DFT results

1. hafnium oxide (Pca2₁, No. 29), defect pair of a magnesium dopant on a hafnium site and a tantalum dopant on a hafnium site, charge 0, spin 1/2, about C1 symmetry, nucleus: Ta with 7 O at 1.86 to 2.22 Å, part of the defect, 3.49 Å from the atom with the most spin: DD-PBE0 on HSE06 geometries (remark: this charge is never the stable one; the electron may be partly the host's own) Voronoi spin population of the atom -0.001 electrons